{"compound": "tetragonal P4mm KNbO3(001) ferroelectric capacitor with Rh(001) electrodes under short-circuit boundary conditions", "system": "16 cation planes thick, ending in NbO2 below and KO above, fcc Rh strained to fit the film, abrupt single-domain model, polarized toward the top interface, reached by spontaneous reversal from the opposite polarity, at the interface that the polarization points toward", "method": "r²SCAN+rVV10", "remark": "not checked against measurements", "areal density of contacts from the film's O to the electrode's Rh [per nm²]": 6.3, "shortest length of contacts from the film's O to the electrode's Rh [Å]": 2.22, "mean length of contacts from the film's O to the electrode's Rh [Å]": 2.22, "areal density of contacts from the film's K to the electrode's Rh [per nm²]": 31.7, "shortest length of contacts from the film's K to the electrode's Rh [Å]": 2.71, "mean length of contacts from the film's K to the electrode's Rh [Å]": 3.50}